Computed values

- RbAlS2 (C2/c, #15): DFT (PBEsol) average volume per atom 28 Å3/atom
- BeHg3Te4 (I-42m): HSE06 hybrid DFT average volume per atom 31 Å3/atom
- InAl7As7P (Cm, #8): HSE06 hybrid DFT average volume per atom 23 Å3/atom
- Nb9Ir (C2/m, #12): DFT (PBEsol) average volume per atom 17 Å3/atom